At the MS-PBEl level, TiMoSi2C4 [#156] shows a D(E) averaged from about 0.4 eV below to about 0.4 eV above EF of 0.293 states/eV per atom.
At the HSE level, BiFe2F9 [#150] (remark: not the ground state) shows a max. atomic spin moment ms of 4.379 μ_B.
At the GGA-PBEsol level, Fe6Sc2N [#123] shows a ΔEf of -0.2 eV atom⁻¹.
At the HSE level, BaPdO3 [#186] shows a ΔEf of -1.5 eV atom⁻¹.